MgAgAs-type YAuPb was studied in DFT (PBEsol), where its ΔE_f equals -0.7 eV per atom.

Nitrogen replacing oxygen (N_O) (site 2 of 4) in GeSi3O8 (space group C2) (12.5% N) was studied in DFT-LDA, where its calculated maximum gap around the Fermi energy equals 3.626 eV and its calculated energy of the lowest unoccupied state relative to the highest occupied state equals 0.567 eV.